Computed values

## H-covered diamond(111), neutral Sn atom on C's site, 0.88 nm² cell
r2SCAN+rVV10 results
remark: includes a rearrangement of the surface; charges from the smooth valence density
Bader charge of the Sn atom (in the top atomic layer): 1.45 e
Bader charge of the Sn atom (in the second atomic layer): 1.50 e
Bader charge of the Sn atom (in the third atomic layer): 1.70 e
Bader charge of the Sn atom (in the fourth atomic layer): 1.68 e

## GaInO4Zn (space group R3m, rhombohedral), tin dopant on an indium site (Sn_In)
r2SCAN results
net atomic charge of Sn from Bader analysis, defect charge state +1: 2.54 e

## monoclinic As2Se3 (space group P21/c, monoclinic), tin dopant on an arsenic site (Sn_As), on the 4e site with 3 Se neighbours at a mean 2.42 Å
r2SCAN+rVV10 results
net atomic charge of Sn from Bader analysis, defect charge state +1: 1.21 e
net atomic charge of Sn from Bader analysis, defect charge state 0: 1.02 e
net atomic charge of Sn from Bader analysis, defect charge state -1: 0.88 e

## SnO2(110) (rutile, fluorinated, F coverage 9.3 nm⁻²), top Sn atom (originally bonded to 5 O and 1 F) carrying 2 Cl (the surface has 2 F fewer), 1.29 nm² cell
r2SCAN+rVV10 results
remark: a state may be metastable; sensitive to the slab's thickness
net Bader charge on the Sn atom: 2.42 e
total ligand charge from Bader analysis: -1.05 e
outward displacement of the Sn atom: 0.81 angstrom
minimum Sn-surface bond length: 2.08 angstrom
number of bonds still linking the Sn atom to the surface: 4

## tetragonal BaO3Ti, tin dopant on a barium site (Sn_Ba)
r2SCAN results
remark: the perfect host is probably unstable at 0 K
net atomic charge of Sn from Bader analysis, defect charge state +2: 2.42 e
net atomic charge of Sn from Bader analysis, defect charge state +1: 1.91 e
net atomic charge of Sn from Bader analysis, defect charge state 0: 1.45 e

## zinc-blende AsIn (space group F-43m, cubic), tin dopant on an indium site (Sn_In)
r2SCAN+rVV10 results
net atomic charge of Sn from Bader analysis, defect charge state +1: 0.86 e

## clean GaN(0001)-2×2 with Ga adatoms, neutral Sn atom on Ga's site, 1.05 nm² cell
r2SCAN+rVV10 results
remark: includes a rearrangement of the surface; the polar slab has an unscreened field
Bader charge of the Sn atom (in an adatom's place): -0.03 e

## ferroelectric LiO3Ta, tin dopant on a lithium site (Sn_Li)
r2SCAN results
net atomic charge of Sn from Bader analysis, defect charge state +3: 2.58 e
net atomic charge of Sn from Bader analysis, defect charge state +1: 1.51 e

## Sn on W's site in free-standing monolayer 2H-WS2
HSE06 results
remark: such sites, shapes and spins missed their lab check
Bader charge of the Sn atom in charge state -1: 1.69 e
spin magnetic moment per supercell, charge state -2: 0.0 Bohr magnetons
nearest-neighbor distance of the Sn atom (to S) in the -2 charge state: 2.50 angstrom
Bader charge of the Sn atom in charge state -2: 1.72 e

## ordered InAs0.25P0.75 (space group P-43m, cubic), tin dopant on a phosphorus site (Sn_P), an ordered alloy
r2SCAN+rVV10 results
net atomic charge of Sn from Bader analysis, defect charge state +1: -0.16 e
net atomic charge of Sn from Bader analysis, defect charge state 0: -0.26 e
net atomic charge of Sn from Bader analysis, defect charge state -1: -0.34 e

## α-As2Te3, tin dopant on a tellurium site (Sn_Te), on the 4i site with 3 As neighbours at a mean 2.80 Å
r2SCAN+rVV10 results
net atomic charge of Sn from Bader analysis, defect charge state 0: 0.59 e
net atomic charge of Sn from Bader analysis, defect charge state -1: 0.58 e
net atomic charge of Sn from Bader analysis, defect charge state -2: 0.47 e

## beta-N4Si3, tin dopant on a silicon site (Sn_Si)
r2SCAN results
net atomic charge of Sn from Bader analysis, defect charge state 0: 2.24 e
net atomic charge of Sn from Bader analysis, defect charge state -2: 1.20 e

## beta-F3Y, tin dopant on an yttrium site (Sn_Y)
r2SCAN results
net atomic charge of Sn from Bader analysis, defect charge state +1: 2.87 e
net atomic charge of Sn from Bader analysis, defect charge state -1: 1.71 e
net atomic charge of Sn from Bader analysis, defect charge state -2: 1.06 e
net atomic charge of Sn from Bader analysis, defect charge state -3: 0.65 e

## α-GeSe (space group Pnma, orthorhombic), tin dopant on a selenium site (Sn_Se)
r2SCAN+rVV10 results
net atomic charge of Sn from Bader analysis, defect charge state 0: 0.29 e
net atomic charge of Sn from Bader analysis, defect charge state -1: 0.12 e
net atomic charge of Sn from Bader analysis, defect charge state -2: 0.05 e

## vacancy–substitutional complex V_S–Sn_Mo in a freestanding 2H-MoS2 sheet
HSE06 results
remark: such sites, shapes and spins missed their lab check
Bader charge of the Sn atom in charge state -1: 1.21 e
spin magnetic moment per supercell, charge state -2: 0.0 Bohr magnetons
nearest-neighbor distance of the Sn atom (to S) in the -2 charge state: 2.56 angstrom
Bader charge of the Sn atom in charge state -2: 1.24 e

## rutile O2Ti (space group P42/mnm, tetragonal), tin dopant on a titanium site (Sn_Ti)
r2SCAN results
net atomic charge of Sn from Bader analysis, defect charge state 0: 2.65 e

## rutile GeO2 (space group P42/mnm, tetragonal), tin dopant on a germanium site (Sn_Ge)
r2SCAN results
net atomic charge of Sn from Bader analysis, defect charge state 0: 2.69 e